formula & space group & system & expt. & theory & remark & result \\
\hline
RhGeTe$_3$ & R$\bar{3}$ & at T = 300 K & - & r2SCAN+rVV10 & - & lattice heat conductivity 12 W/m-K; monoisotopic lattice thermal conductivity 12 W/m-K; lattice thermal conductivity including grain-boundary scattering (100 nm grains) 4.6 W/m-K; thermal diffusivity due to phonons 8.1 mm²/s; constant-volume volumetric heat capacity ρc_v 1.48 MJ/(m³ K); heat-capacity-weighted anharmonic linewidth-to-frequency ratio in percent 0.79 \\
CsAgPSe$_3$ & P2$_1$/c & - & - & r2SCAN+rVV10 & - & Cs rms displacement from equilibrium along a, ⟨u_a²⟩^(1/2), at 298 K 0.200 Å; r.m.s. amplitude of vibration of cesium parallel to the b axis at 298 K 0.166 Å; √⟨u_c²⟩ of Cs at 298 K 0.179 Å; Ag rms displacement from equilibrium along a, ⟨u_a²⟩^(1/2), at 298 K 0.146 Å; r.m.s. amplitude of vibration of silver parallel to the b axis at 298 K 0.233 Å; √⟨u_c²⟩ of Ag at 298 K 0.161 Å \\
InGaSeS2 & Cmc21 & - & - & r2SCAN+rVV10 & - & constant-volume specific heat (Cv, 298 K) 0.350 kJ/(kg K) \\
Ti$_3$SnO$_8$ & P2 & holes in the valence band & - & r2SCAN + spin-orbit coupling & - & Seebeck coefficient at 300 K and a carrier concentration of 1e+18 cm⁻³ 677 μV/K; Seebeck coefficient at 300 K and a carrier concentration of 1e+19 cm⁻³ 480 μV/K; Seebeck coefficient at 300 K and a carrier concentration of 1e+20 cm⁻³ 293 μV/K; Seebeck coefficient at 300 K and a carrier concentration of 1e+21 cm⁻³ 155 μV/K \\
Zn$_2$SiS$_4$ & I$\bar{4}$2m & - & - & r2SCAN meta-GGA & without LO-TO splitting & top zone-centre optical mode 527 cm-1 \\
In$_2$TeSe & P$\bar{6}$m2 & - & - & r2SCAN+rVV10 and r2SCAN & - & largest squared electromechanical coupling factor for thickness-shear vibration 0.0 %; largest thin-film piezoelectric coefficient e$_{31}$,f 0.02 C m⁻²; highest piezoelectric harvester figure of merit 0 GPa \\
YAgTeSe & P21 & at 300 K & - & r2SCAN+rVV10 & - & κ$_{ph}$ ∥ a 1.0 W/m-K; lattice thermal conductivity κ$_l$ in the b direction 1.1 W/m-K; κ$_{ph}$ ∥ c 1.0 W/m-K \\
Y$_4$MgSe$_7$ & Cm & n-type conduction & - & HSE06 + spin-orbit coupling & - & Seebeck coefficient at 900 K and a carrier concentration of 1e+18 cm⁻³ -575 μV/K; Seebeck coefficient at 900 K and a carrier concentration of 1e+19 cm⁻³ -377 μV/K; Seebeck coefficient at 900 K and a carrier concentration of 1e+20 cm⁻³ -184 μV/K \\
CuMg$_2$InS$_4$ & I$\bar{4}$2m & n-type conduction & - & r2SCAN + spin-orbit coupling & - & Seebeck coefficient at 600 K and a carrier concentration of 1e+18 cm⁻³ -401 μV/K; Seebeck coefficient at 600 K and a carrier concentration of 1e+19 cm⁻³ -211 μV/K; Seebeck coefficient at 600 K and a carrier concentration of 1e+20 cm⁻³ -72 μV/K \\
NiCoRhO$_4$ & P4$_1$22 & at T = 300 K & - & r2SCAN+U & - & third- to second-order force ratio F$_3$/F$_2$ in percent at classical thermal displacements 17; percent 4-phonon contribution to τ⁻¹ of heat-carrying phonons 3; coherences' conductivity κ$_C$ as a percentage of total lattice thermal conductivity 2 \\
HoBi$_2$O$_4$Cl & P4/mmm & at T = 600 K & - & r2SCAN meta-GGA & - & intragrain lattice thermal conductivity along a for a grain size of 100 nm 3.9 W/m-K; lattice thermal conductivity κ$_L$ of an individual 100 nm crystallite along the b axis 3.9 W/m-K; phonon thermal conductivity in the c direction inside one 100 nm grain 0.59 W/m-K \\
zinc blende aluminum phosphide & F$\bar{4}$3m & - & linear thermal expansion coefficient = 4.5 10⁻⁶/K (zinc blende) & r2SCAN meta-GGA & - & orientation-averaged linear CTE (100 K) -0.1 ×10⁻⁶ K⁻¹; orientation-averaged linear CTE (200 K) 2.2 ×10⁻⁶ K⁻¹; orientation-averaged linear CTE (300 K) 3.5 ×10⁻⁶ K⁻¹; orientation-averaged linear CTE (400 K) 4.1 ×10⁻⁶ K⁻¹; orientation-averaged linear CTE (500 K) 4.4 ×10⁻⁶ K⁻¹; orientation-averaged linear CTE (700 K) 4.7 ×10⁻⁶ K⁻¹ \\
hexagonal AlMnY₃S₇ & No. 173 & - & - & HSE06 hybrid DFT & - & optical dielectric constant 6.24; index of refraction (n) 2.50; refractive index anisotropy (Δn) 0.036; reflectance in the transparent region below the gap 0.183; optical polarizability 37.9 Å³ per formula unit \\
K$_2$AuBi & Cmcm & n-type conduction & - & HSE06 + spin-orbit coupling & - & Seebeck coefficient at 900 K and a carrier concentration of 1e+18 cm⁻³ -589 μV/K; Seebeck coefficient at 900 K and a carrier concentration of 1e+19 cm⁻³ -396 μV/K; Seebeck coefficient at 900 K and a carrier concentration of 1e+20 cm⁻³ -219 μV/K; Seebeck coefficient at 900 K and a carrier concentration of 1e+21 cm⁻³ -100 μV/K \\
WMoTe$_4$ & P$\bar{6}$m2 & at T = 300 K & - & r2SCAN+rVV10 & - & median velocity of phonons carrying heat along the best-conducting direction 1.8 km s⁻¹; median τ of heat-carrying phonons along the κ$_{max}$ direction 42 ps \\
Ba$_5$Tm$_8$Zn$_4$O$_{21}$ & I4/m & - & - & r2SCAN meta-GGA & without LO-TO splitting & top zone-centre optical mode 613 cm-1 \\
CaLaPtZn & Amm2 & - & - & PBEsol + spin-orbit coupling & - & superconducting energy gap 0.17 meV; relative spread of SC gap values 120 %; London magnetic penetration depth 82 nm; superconducting coherence length 290 nm; electronic specific heat coefficient γ including electron-phonon enhancement 9.6 mJ/(K² mol of formula units); N_↑(E$_F$) + N_↓(E$_F$) 0.65 per eV per atom \\
Sn$_3$Ge & P$\bar{4}$m2 & Sn 3d core electrons, reference: white tin, in space group 141 & - & r2SCAN meta-GGA & - & core-level binding energy referenced to the Fermi level 485.27 eV; XPS binding energy shift 0.37 eV; initial-state shift 0.02 eV; final-state contribution to the core-level shift 0.35 eV \\
TiVO$_3$ & R$\bar{3}$ & at T = 600 K & - & r2SCAN+U & - & intragrain lattice thermal conductivity along a for a grain size of 100 nm 5.0 W/m-K; lattice thermal conductivity κ$_L$ of an individual 100 nm crystallite along the b axis 5.0 W/m-K; phonon thermal conductivity in the c direction inside one 100 nm grain 5.7 W/m-K \\
Zr2N & I41/amd & - & - & r2SCAN meta-GGA & - & electrical resistivity at 300 K 46.0 μΩ-cm \\
orthorhombic BaSi2 & Pnma & - & - & HSE06 + spin-orbit coupling & - & intrinsic S$_{aa}$(600 K) 610 μV/K; intrinsic S$_{aa}$(900 K) 396 μV/K; intrinsic S$_{bb}$(600 K) -386 μV/K; intrinsic S$_{bb}$(900 K) -463 μV/K; Seebeck coefficient along c at zero doping and T = 600 K -238 μV/K; Seebeck coefficient along c at zero doping and T = 900 K -289 μV/K \\
Ba$_3$Sb$_2$S$_7$ & C2/c & at T = 300 K & - & r2SCAN+rVV10 & - & 50% quantile of the κ$_L$-weighted phonon frequency distribution for a 100 nm grain size 30 cm-1; 90% quantile of the κ$_L$-weighted phonon frequency distribution for a 100 nm grain size 75 cm-1 \\
Ba$_4$Y$_2$Cu$_5$PdO$_{14}$ & Fmmm & - & - & r2SCAN meta-GGA & has imaginary modes; may be too low, without LO-TO splitting & frequency of the highest phonon mode 595 cm-1 \\
InSb(P$_2$O$_7$)$_2$ & Pna2$_1$ & - & - & r2SCAN meta-GGA & - & highest polar LO phonon frequency 1301 cm-1 \\